Computed values

- oxygen at the Σ5 [001](210) symmetrical tilt grain boundary in fcc copper, interstitial solute, N/A = 3.5 nm⁻²: PBEsol + Landauer transport (remark: the same calculation in r2SCAN missed its lab check on pure metals' clean boundaries) specific resistance added to the clean boundary's 0.45 fΩ m², specific resistance 0.590 fΩ m², mean electron reflection probability 40.6 %, Landauer conductance per area 0.6884 ×10¹⁵ S/m²
- In/Nb co-doped tetragonal ZrO2 (P42/nmc) with 6.25% In and 6.25% Nb on the cation sites, fully relaxed Zr28In2Nb2O64 supercell, one special quasi-random structure: PBEsol (remark: not checked against measurements) mean optical permittivity 5.62